Calculated properties

Calculations on a neutral F interstitial defect in 2H graphite (C) (supercell size: 48 atoms) with hybrid DFT (HSE06) (remark: doubtful) yield a net spin moment of the cell of 0.000 μB and a largest spin moment on one atom of 0.000 μB.